Computed values

transition-state theory on RPBE//r²SCAN+rVV10 run on hydrogen-terminated silicon (111) with one Si-H bond per top-layer atom, etch step (*Si)SiI3 → *SiI + SiI2(g) (SiI2 leaving), 1.15 nm² cell (remark: r2SCAN+rVV10 missed its lab check on barriers) finished: log₁₀[k(25 °C)/s⁻¹] for the barrier-crossing step = -8.5, log₁₀[k(250 °C)/s⁻¹] for the barrier-crossing step = 0.7, log₁₀[k(600 °C)/s⁻¹] for the barrier-crossing step = 5.6
transition-state theory on r²SCAN+rVV10 run on clean (110)-oriented InP surface, reaction Zn (adatom) + In (top layer) → Zn (top layer) + In (adatom) (an adatom's exchange into the top layer), 1.47 nm² cell (remark: not checked against measurements) finished: base-10 logarithm of the barrier-crossing rate constant in s⁻¹ at 400 °C = 4.7, base-10 logarithm of the barrier-crossing rate constant in s⁻¹ at 550 °C = 6.1, base-10 logarithm of the barrier-crossing rate constant in s⁻¹ at 700 °C = 7.2
transition-state theory on HSE06-D3(BJ)//r²SCAN+rVV10 run on otherwise bare Si(001)-(2×1), reaction Cl* + H* → HCl(g) (recombinative desorption) at neighbouring atoms of two dimers in one row (Ge-Cl and Ge-H), 2.36 nm² cell (remark: r2SCAN+rVV10 missed its lab check on barriers; a state with two lone dangling bonds may have a lower, spin-polarized form; the products lie above the transition state) finished: base-10 logarithm of the barrier-crossing rate constant in s⁻¹ at 400 °C = 3.1, base-10 logarithm of the barrier-crossing rate constant in s⁻¹ at 600 °C = 5.3, base-10 logarithm of the barrier-crossing rate constant in s⁻¹ at 800 °C = 6.8, base-10 logarithm of the barrier-crossing rate constant in s⁻¹ at 1000 °C = 7.8
transition-state theory on ωB97M-V//r²SCAN+rVV10 run on otherwise H-terminated 4H-SiC(11-20), reaction SiH3* → SiH2* + H* (decomposition of an adsorbed fragment; the group's H moves to a surface C atom that is bonded to its site) at two bonded surface atoms (Si-SiH3 and bare C), 1.07 nm² cell (remark: r2SCAN+rVV10 missed its lab check on barriers) finished: base-10 logarithm of the barrier-crossing rate constant in s⁻¹ at 1100 °C = 8.4, base-10 logarithm of the barrier-crossing rate constant in s⁻¹ at 1350 °C = 9.1, base-10 logarithm of the barrier-crossing rate constant in s⁻¹ at 1600 °C = 9.7